cubic CuAl (Pm-3m, #221) by DFT (PBEsol) -> density 5.804 g/cm³, mean distance to the nearest neighbour 2.562 Å, lattice constant a 2.959 Å, mean distance from the Cu site to its 8 nearest neighbours 2.562 Å; vs experiment: CuAl (η, C2/m): density = 5.31 g/cm³
CSi2N4 (P21/m) by DFT (PBEsol) -> density 3.269 g/cm³, mean distance to the nearest neighbour 1.578 Å, lattice constant a 7.197 Å, lattice constant b 2.757 Å, lattice constant c 7.292 Å, β of the conventional cell 119.3 °
orthorhombic PtCu2Al3 (Fmm2, #42) by DFT (r2SCAN) -> density 7.942 g/cm³, mean distance to the nearest neighbour 2.442 Å, lattice constant a 4.653 Å, lattice constant b 8.342 Å, lattice constant c 8.686 Å, mean distance from the Pt site to its 13 nearest neighbours 2.809 Å
Zr3S4Se2 (P-3m1) by rVV10 -> density 4.297 g/cm³, mean distance to the nearest neighbour 2.618 Å, lattice constant a 3.742 Å, lattice constant c 17.84 Å, mean distance from the Zr site to its 6 nearest neighbours 2.634 Å
rhombohedral InBN2 (R3m, #160) by DFT (PBEsol) -> density 6.124 g/cm³, mean distance to the nearest neighbour 1.701 Å, lattice constant a 3.050 Å, lattice constant c 15.52 Å, mean distance from the B site to its 4 nearest neighbours 1.741 Å
SnO2 (P3121) by DFT (PBEsol) -> density 5.071 g/cm³, mean distance to the nearest neighbour 1.957 Å, lattice constant a 5.228 Å, lattice constant c 6.256 Å, shortest distance from Sn to another atom 1.957 Å; vs experiment: SnO2 (phase not stated): density = 6950 kg/m³ (tetragonal)
orthorhombic BeSiN2 (Pna21) by DFT (PBEsol) -> density 3.242 g/cm³, mean distance to the nearest neighbour 1.745 Å, lattice constant a 4.973 Å, lattice constant b 5.740 Å, lattice constant c 4.673 Å, mean distance from the Be site to its 4 nearest neighbours 1.765 Å; vs experiment: density = 3.24 g/cm³ (298 K, X-ray), a = 2.869, c = 4.668 Å (mean value; basic cell, superstructure ignored, on the paper's own axes)
tetragonal Ge5Sn (I-4m2, #119) by DFT (r2SCAN) -> density 5.381 g/cm³, mean distance to the nearest neighbour 2.505 Å, lattice constant a 4.119 Å, lattice constant c 17.53 Å, mean distance from the Sn site to its 4 nearest neighbours 2.609 Å